Computed values

| compound | symmetry | case | theory | work function [eV] |
|---|---|---|---|---|
| VMoC | P3m1 | (11-20) surface, 7.4 Å film | DFT (r2SCAN) | 3.9 |
| Sc₂FePt(110) surface | P4/mmm, #123 | 9.0 Å film | PBEsol+SOC | 3.6 |